First-principles data

compound	space group	theory	result
KMnGa2As	P4/mmm	r2SCAN	largest site-resolved magnetic moment 3.98 μ_B; μ_0M 0.00 T; absolute DOS spin polarization at E_F 0.0 %; energy gain of the FM state over the most stable alternative spin configuration -327 meV per magnetic atom
Nb4O3	Pm-3m	PBE	B_0 241 GPa